Simulation summary

| Crystal | Symmetry | Theory | Remark | ΔH<sub>f</sub> [eV/atom] |
|---|---|---|---|---|
| CdZn7S6Te2 | P3m1 | r2SCAN | - | -0.80 |
| AgCuIn<sub>2</sub>Te<sub>4</sub> | No. 121 | PBEsol | - | -0.22 |
| Al<sub>5</sub>V | No. 182 | LDA | doubtful: it includes the strain energy of another functional's geometry | -0.15 |
| Co<sub>3</sub>Si | No. 63 | r2SCAN | - | -0.25 |
| Hf<sub>2</sub>Ir<sub>3</sub>Mg | No. 123 | LDA | doubtful: it includes the strain energy of another functional's geometry | -0.76 |
| CoCuSn6 | R-3 | PBEsol | - | 0.02 |
| Hg<sub>3</sub>STe<sub>2</sub> | No. 44 | HSE06 | doubtful: it includes the strain energy of another functional's geometry | -0.24 |
| AsS<sub>2</sub>Sc<sub>4</sub> | No. 63 | r2SCAN | - | -1.69 |
| HfNi<sub>2</sub>Ti | No. 11 | r2SCAN | - | -0.45 |
| Al<sub>6</sub>Sc<sub>2</sub>Zr | No. 191 | PET-MAD-S 1.6 (machine-learned potential) | - | -0.51 |
| BaPd4B | No. 62 | HSE06 | - | -0.63 |
| S<sub>6</sub>Te<sub>2</sub>W<sub>3</sub>Zr | No. 44 | rev-vdW-DF2 | doubtful: it includes the strain energy of another functional's geometry | -0.86 |
| Co<sub>2</sub>Ge | No. 62 | PBEsol | - | -0.21 |
| Mg2Hg2Zn3CdS8 | Pm | MACE-MPA-0 (machine-learned potential) | - | -0.75 |
| Ba3Ti2O6 | I4/mmm | HSE06 | doubtful: it includes the strain energy of another functional's geometry | -2.91 |
| In<sub>2</sub>SeTe | No. 166 | MACE-MPA-0 (machine-learned potential) | - | -0.38 |
| GeHfNb<sub>2</sub>Si<sub>2</sub>Zr<sub>3</sub> | No. 38 | HSE06 | - | -0.64 |
| Ag8In2Ga | C2/m | MACE-MPA-0 (machine-learned potential) | - | -0.04 |
| Bi<sub>3</sub>S<sub>3</sub>Se | No. 11 | HSE06 | doubtful: it includes the strain energy of another functional's geometry | -0.23 |
| AgAl<sub>2</sub>Cu<sub>2</sub>In<sub>2</sub> | No. 38 | PET-OMat-S (machine-learned potential) | - | 0.08 |
| Nb6SnWS16 | Pm | MS-PBEl | doubtful: it includes the strain energy of another functional's geometry | -0.76 |
| CoNi<sub>5</sub> | No. 65 | r2SCAN+rVV10 | - | 0.00 |
| Be<sub>2</sub>Zr | No. 191 | r2SCAN | - | -0.19 |
| AsIn<sub>6</sub>Sb<sub>5</sub> | No. 38 | PBEsol | - | -0.02 |
| BaAuSn | P-6m2 | WC | doubtful: it includes the strain energy of another functional's geometry | -0.75 |
| BaO<sub>7</sub>Si<sub>2</sub>Zn<sub>2</sub> | No. 63 | PBEsol+D3(BJ) | doubtful: it includes the strain energy of another functional's geometry | -2.47 |
| Cd<sub>2</sub>Mg<sub>2</sub>S<sub>5</sub>Zn | No. 8 | PBEsol | - | -0.98 |
| BiGaSr | No. 62 | MACE-MPA-0 (machine-learned potential) | - | -0.56 |
| Al<sub>6</sub>Ga<sub>4</sub>HfTi | No. 121 | rev-vdW-DF2 | doubtful: it includes the strain energy of another functional's geometry | -0.23 |
| HfS<sub>4</sub>Se<sub>2</sub>Sn<sub>2</sub> | No. 12 | BEEF-vdW | - | -0.72 |
| BiTe<sub>2</sub> | No. 12 | TM | doubtful: it includes the strain energy of another functional's geometry | -0.18 |
| Cl<sub>3</sub>I<sub>3</sub>K<sub>2</sub>Mn | No. 42 | PBEsol | - | -1.21 |